Computed values

When La₂BaO₂ in I4/mmm, #139 (using the BaY₂O₂ cell parameters) is calculated with PBEsol, the average DOS within approximately ±0.2 eV of the Fermi level is 1.139 states/eV per atom, the Drude plasma energy ħω_p averaged over directions is 2.128 eV, the ωp (basal plane) is 2.310 eV, the Drude plasma frequency for light polarized along c is 1.707 eV, the ρ0λ averaged over transport directions is 21.93 10⁻¹⁶ Ω m² and the product of resistivity and electron mean free path in the ab plane is 19.57 10⁻¹⁶ Ω m².
When AlCoSi in P4/nmm, #129 is calculated with PBEsol, the volume is 13.0 Å^3/atom.
When As₂GeO₅ in Cmc2₁, #36 is calculated with PBEsol, the formation enthalpy is -1.32 eV per atom.
We ran HSE06 on TaZrWMo in F-43m and found that its calculated VBM–CBM gap is 0.00 eV.